Compound; Symmetry; Case; Theory; Result
LaGaOSe2; Pca2_1, #29; -; r2SCAN; "modulus of rigidity 33 GPa; E-modulus 83 GPa"
RbKTe; P4/nmm, #129; -; AMSET without the carriers' screening of phonons (r2SCAN's bands fitted to HSE06's, with spin-orbit coupling); "μp at 600 K from AMSET 1 cm²/Vs; maximum p-type power factor at 600 K from AMSET 1.0 μW/(cm K²); p-type Seebeck coefficient S (10¹⁹ cm⁻³, 600 K, AMSET) 445 μV/K; peak p-type ZT at 600 K with an assumed lattice thermal conductivity 0.06; AMSET hole mobility along the second-best axis at 600 K 1 cm²/Vs; polar optical phonon scattering rate of holes in the pure crystal at 600 K 897.8 per ps"
SrLu2S4; Pnma, #62; -; HSE06+D3; calculated E_gap 2.55 eV
Sr2SnBi2; Cmc2_1, #36; (150)-oriented surface; r2SCAN+rVV10; surface formation energy 0.52 J/m²
ZnInAsS; R3m, #160; -; r2SCAN+rVV10; ΔHf -0.55 eV atom⁻¹
PrVO4; I41/amd; -; r2SCAN+rVV10; volume 14.7 Å³ per atom
AgNb3O8; Ibam, #72; -; r2SCAN; lattice thermal conductivity along the most conductive direction at 300 K (BTE, r2SCAN) 2.37 W/(m·K)
ThFe4Co; P-6m2; (11-22) surface; r2SCAN; workfunction 3.68 eV